Calculated properties

the gas-phase abstraction Mo(PhEt)2 + H → Mo(cyclo[C(CHCH3)CHCHCHCHCH])(PhEt) + H2, PhEt: ethylbenzene; PBE0-D3(BJ)//ωB97X-D3(BJ) (remark: the same calculation in ωB97M-V missed its lab check on activation energies); activation enthalpy at 298 K (from separated reactants, doublet path): 8.8 kJ/mol
the gas-phase reaction Si(CH3)3(NHSi(CH3)3) + Si(O)(OSiH3)3 → Si(CH2)(CH3)2(NHSi(CH3)3) + Si(OH)(OSiH3)3, second reactant: a molecular model of a non-bridging oxygen, which is an Si-O radical; surface modeled: silica; r²SCAN-D4//ωB97X-D3(BJ) (remark: not checked against measurements); activation enthalpy at 298 K (from separated reactants, doublet path): -44.8 kJ/mol
formation of ZrF3 and SiH3F from ZrF4 and SiH3 via gas-phase abstraction; PW6B95-D3(BJ)//ωB97X-D3(BJ) (remark: the same calculation in ωB97M-V missed its lab check on activation energies); activation enthalpy at 298 K (from separated reactants, doublet path): 27.6 kJ/mol
gas-phase silyl group transfer between InCl3 and Si2H6 producing In(SiH3)Cl2 and SiH3Cl; r²SCAN-D4//ωB97X-D3(BJ) (remark: not checked against measurements); activation enthalpy at 298 K (from separated reactants, singlet path): 93.0 kJ/mol
gas-phase reaction SiMe3(OEt) + HF → SiMe2F(OEt) + CH4; ωB97M(2)//PBE0-D3(BJ) (remark: not checked against measurements; the barrier from the reactants' complex may be much higher); activation enthalpy at 298 K (one step, from separated reactants): 132.3 kJ/mol
gas-phase reaction AlF3 + HCOOH → Al(HCOO)F2 + HF; PBE0-D3(BJ)//ωB97X-D3(BJ) (remark: the same calculation in ωB97M-V missed its lab check on activation energies; the saddle lies below the separated products); activation enthalpy at 298 K (from separated reactants, singlet path): -47.6 kJ/mol
gas-phase reaction Si(CH3)3(OC(CF3)(CHC(CF3)(O))) → Si(CH3)3(OH) + CF3CCC(CF3)O; optB88-vdW//PBE0-D3(BJ) (remark: the same calculation in ωB97M-V missed its lab check on main-group barriers); activation enthalpy at 298 K (one step): 290.6 kJ/mol
the gas-phase reaction Al(OtBu)3 → Al(OH)(OtBu)2 + Me2C=CH2; CCSD(T)//PBE0-D3(BJ) (remark: not checked against measurements); activation enthalpy at 298 K (one step): 257.1 kJ/mol
gas-phase reaction SiF3(OiPr) → SiF3(OH) + propene; r²SCAN-D4//PBE0-D3(BJ) (remark: not checked against measurements); activation enthalpy at 298 K (one step): 204.8 kJ/mol
the gas-phase reaction ZnH(OtBu) → ZnH(OH) + Me2C=CH2; CCSD(T)//PBE0-D3(BJ) (remark: not checked against measurements); activation enthalpy at 298 K (one step): 256.9 kJ/mol
gas-phase reaction MoO2Br2 + Si(OH)(OSiH3)3 → MoO2(OSi(OSiH3)3)Br + HBr, second reactant: a molecular model of a lone silanol; surface modeled: silica; r²SCAN-D4//ωB97X-D3(BJ) (remark: not checked against measurements); activation enthalpy at 298 K (from separated reactants, singlet path): 22.7 kJ/mol
the gas-phase reaction GaH2F → GaH + HF; ωB97M(2)//PBE0-D3(BJ) (remark: not checked against measurements); activation enthalpy at 298 K (one step): 237.3 kJ/mol
the gas-phase reaction HfCpCl3 + Si(OH)(CH3)(OSiH3)2 → Hf(OSi(CH3)(OSiH3)2)CpCl2 + HCl, second reactant: a molecular model of a silanol beside a methyl; surface modeled: a low-k organosilicate; PW6B95-D3(BJ)//ωB97X-D3(BJ) (remark: not checked against measurements; the saddle lies below the separated products); activation enthalpy at 298 K (from separated reactants, singlet path): -16.5 kJ/mol
gas-phase ligand-exchange reaction PtCl2(CO)2 + AlI3 → PtClI(CO)2 + AlClI2; r²SCAN-D4//ωB97X-D3(BJ) (remark: not checked against measurements; the saddle lies below the separated products); activation enthalpy at 298 K (from separated reactants, singlet path): -59.2 kJ/mol
gas-phase addition pathway from WO2Cl2 + N2H4 to WO(NH2NH)(OH)Cl2; PBE0-D3(BJ)//ωB97X-D3(BJ) (remark: not checked against measurements); activation enthalpy at 298 K (from separated reactants, singlet path): 27.7 kJ/mol
the gas-phase reaction AlMe2(nPr) → AlHMe2 + propene; PBE0-D3(BJ) (remark: the same calculation in ωB97M-V missed its lab check; the saddle lies below the separated products); activation enthalpy at 298 K (one step): 109.4 kJ/mol; activation entropy at 298 K and 1 bar (one step): -24 J/(mol K)
gas-phase reaction Ru(Me-amd)2(CO)2 → RuH(Me-amd)(CO)2 + CH3NC(CH3)NCH2, Me-amd: N,N'-dimethylacetamidinate; CCSD(T)//PBE0-D3(BJ) (remark: the same calculation in ωB97M-V missed its lab check on main-group barriers; the saddle lies below the separated products; a bond opens before this saddle, over an unknown barrier); activation enthalpy at 298 K (one step): 122.2 kJ/mol
gas-phase ligand-exchange reaction SiH2Cl2 + Zn(C2H5)2 → SiHCl2CH2CH3 + ZnH(C2H5); PW6B95-D3(BJ)//ωB97X-D3(BJ) (remark: not checked against measurements); activation enthalpy at 298 K (from separated reactants, singlet path): 91.6 kJ/mol
gas-phase protolysis Rh(Me-amd)(CO)2 + HCOOH → Rh(HCOO)(CO)2 + HMe-amd, HMe-amd: N,N'-dimethylacetamidine, Me-amd: N,N'-dimethylacetamidinate; ωB97M-V//ωB97X-D3(BJ) (remark: this method missed its lab check on activation energies; the saddle lies below the separated products); activation enthalpy at 298 K (from separated reactants, singlet path): -1.5 kJ/mol
gas-phase reaction GaH2(OSiMe3) → GaH + SiMe3(OH); PBE0-D3(BJ) (remark: not checked against measurements); activation enthalpy at 298 K (one step): 227.1 kJ/mol; activation entropy at 298 K and 1 bar (one step): 12 J/(mol K)
gas-phase oxygen atom transfer reaction MoOF4 + CO → MoF4 + CO2; PW6B95-D3(BJ)//ωB97X-D3(BJ) (remark: the same calculation in ωB97M-V missed its lab check on activation energies); activation enthalpy at 298 K (from separated reactants, triplet path): 292.2 kJ/mol
the gas-phase protolysis WCl5 + HI → WCl4I + HCl; PW6B95-D3(BJ)//ωB97X-D3(BJ) (remark: the same calculation in ωB97M-V missed its lab check on activation energies; strong spin-orbit coupling is left out); activation enthalpy at 298 K (from separated reactants, doublet path): 8.8 kJ/mol
gas-phase reaction MoOCl4 + NH3 → MoOCl3(NH2) + HCl; ωB97M-V (remark: not checked against measurements; the barrier from the reactants' complex may be much higher); activation enthalpy at 298 K (one step, from separated reactants): 62.9 kJ/mol; Gibbs energy of activation at 298 K and 1 bar (one step, from separated reactants): 107 kJ/mol; Gibbs energy of activation at 500 K and 1 bar (one step, from separated reactants): 139 kJ/mol; Gibbs energy of activation at 700 K and 1 bar (one step, from separated reactants): 170 kJ/mol; activation entropy at 298 K and 1 bar (one step, from separated reactants): -149 J/(mol K)
the gas-phase insertion Si(CH3)3(N(CH3)2) + SiCl2 → CH3N(CH3)Si(CH3)2SiCl2CH3; ωB97M-V//ωB97X-D3(BJ) (remark: this method missed its lab check on activation energies); activation enthalpy at 298 K (from separated reactants, singlet path): 87.0 kJ/mol